ωB97X-D3(BJ) predicts that gaseous Cr(CO)4(OH2)⁺ (quartet, cation of: aquatetracarbonylchromium) (remark: a ground state's spin is unsure) has a Hirshfeld charge on the Cr atom of 0.37 e, a Hirshfeld charge on each carbonyl ligand of 0.10 e, a Hirshfeld charge on the aqua ligand of 0.25 e, a Hirshfeld spin population on the Cr atom of 2.73, a Hirshfeld spin population on each carbonyl ligand of 0.05 and a Hirshfeld spin population on the aqua ligand of 0.06.